Simulation summary

ordered Sc0.5In0.5N [P4/mmm, tetragonal], -1% uniaxial strain along [110] / DFT-r2SCAN (remark: without LO-TO splitting) / maximum zone-center phonon frequency (no LO-TO splitting): 522 cm^-1
NbBiPb2O6 [P4/mmm, tetragonal] / WC / density of states within about 0.2 eV of the Fermi energy: 0.181 states/eV per atom
TaVC2 [P-6, hexagonal], +2.4% biaxial strain in the (11-20) plane / DFT-r2SCAN (remark: doubtful: the average over energy may be far from the value at the Fermi level itself, and can even change the other way) / density of states within about 0.4 eV of the Fermi energy: 0.433 states/eV per atom
Sc2Se2Te [R-3m] / rev-vdW-DF2 / mass density: 4.767 g/cm^3 / ⟨dNN⟩: 2.701 angstrom / a-axis lattice constant: 3.965 angstrom / lattice constant c: 28.82 angstrom / avg. NN distance at the Sc site (6 neighbors): 2.822 angstrom
KCsGe2Br6 [Pm, monoclinic] / DFT-PBEsol (remark: doubtful) / directionally averaged hole effective mass (harmonic mean): 2.016 m_0
PtNbS4 [P2/m, monoclinic], at 1 GPa / r2SCAN+rVV10 / V/N: 19.4 A^3/atom
Ta2WCN2 [Pm] / WC / density of states within about 0.2 eV of the Fermi energy: 0.151 states/eV per atom
ThAu [Cmcm], -1.5% biaxial strain in the (001) plane / r2SCAN+D4 / density of states within about 0.2 eV of the Fermi energy: 1.001 states/eV per atom / average electron speed at the Fermi level: 3.381 10⁵ m/s
ZnMgY4Se8 [F-43m, cubic], at 1 GPa / DFT-PBE / directionally averaged hole effective mass (harmonic mean): 0.414 m_0
GeSiAs2O [Cc, monoclinic], -3.6% biaxial strain in the (100) plane / PET-MAD-S 1.6 (machine-learned potential) / strain energy Es: 10.11 meV per atom / avg. in-plane stress (+ = tension): -2.376 GPa
HfSi [Cmmm, orthorhombic], on the lattice of TiSi / WC / lowest ω_opt(Γ) (< 0 if imaginary): 168.6 cm^-1
ZnS [P63mc, hexagonal], +2% biaxial strain in the (0001) plane / DFT-PBEsol / lattice strain perpendicular to the (0001) planes: -1.217 %
AlVO3 [R3c, rhombohedral], spins ferromagnetic / DFT-PBE / V/N: 9.5 A^3/atom
Mn3Co2PtGe6 [Cmmm] / AM05 / density of states within about 0.4 eV of the Fermi energy: 0.580 states/eV per atom / spin polarization near EF: 9.62 % / maximum spin magnetic moment on a single atom: 2.076 μB
Hf2PbBaO6 [Pmm2, orthorhombic], +2.4% uniaxial strain along [001] / DFT-PBE / V/N: 14.9 A^3/atom
WSnS4 [Imma], -2% biaxial strain in the (001) plane / DFT-PBEsol / theoretical Eg: 0.00 eV